monoclinic Cr₂WTe₆ [No. 11]
functional: PBE
net moment: 0.00 μB per atom

monoclinic LuBiSe₃ [No. 11]
functional: HSE06
calculated least direct gap: 2.16 eV